Simulation summary

Compound  Case  Theory  Remark  Result
amorphous InGaZnO4 of low density (5.24 g/cm³)  metal with a share of the trapped electrons at interstitial H (charge -1; with two electrons trapped on metals)  HSE06 on r2SCAN geometries  such values missed their lab check, which had only other elements; a learned potential made the glass; some sites may ionize in a larger cell; some sites aren't minima in HSE06; most sites include a lasting rearrangement of the glass; most sites are probably less stable than at charge +1  mean absolute ¹¹⁵In NQCC (C_Q) for 37 sites occupied by In 322 MHz; minimum magnitude of the ¹¹⁵In quadrupolar coupling constant C_Q over 37 In sites 110 MHz; largest ¹¹⁵In NMR quadrupolar coupling magnitude C_Q among 37 sites where the atom in question is indium 497 MHz; standard deviation (1σ) of the magnitude of the ¹¹⁵In quadrupolar coupling constant C_Q over 37 In sites 94 MHz; mean magnitude of the ¹¹⁵In quadrupolar coupling constant C_Q over the 14 sites coordinated by 4 O 304 MHz
In-Ga-Zn oxide (amorphous, 1:1:2 metal atomic ratio)  metal atom (of those within 4 Å) whose 1s level changes most at an O vacancy (charge +2)  LAK on r2SCAN geometries  such values missed their lab check, which had only other elements; a learned potential made the glass; most sites include a lasting rearrangement of the glass  mean absolute ¹¹⁵In NQCC (C_Q) for 7 sites occupied by In 293 MHz; minimum magnitude of the ¹¹⁵In quadrupolar coupling constant C_Q over 7 In sites 174 MHz; largest ¹¹⁵In NMR quadrupolar coupling magnitude C_Q among 7 sites where the atom in question is indium 377 MHz; standard deviation (1σ) of the magnitude of the ¹¹⁵In quadrupolar coupling constant C_Q over 7 In sites 73 MHz